DFT results

VWO4 in P21212 by r2SCAN -> theoretical energy gap 0.00 eV
Sr2CrMn2As2O2 in I4/mmm, #139 by r2SCAN -> theoretical energy gap 0.61 eV
Ni7In2Si8O26 in P1, #1 by r²SCAN+U -> theoretical energy gap 3.23 eV
KLiSb2O6 in P-31m by HSE06 -> theoretical energy gap 4.97 eV
BaP2N4 in P6322, #182 by DD-r²SCANH with spin-orbit coupling -> theoretical energy gap 4.92 eV
rubidium mercury fluoride (Rb3HgF5) in C2/c, #15 by HSE06 -> theoretical energy gap 3.90 eV
KGeBr3 (potassium germanium bromide) in Cmcm, #63 by r²SCAN+rVV10 -> theoretical energy gap 2.27 eV
Cs2V2HF5 in P4/mmm, #123 by r²SCAN+U -> theoretical energy gap 3.34 eV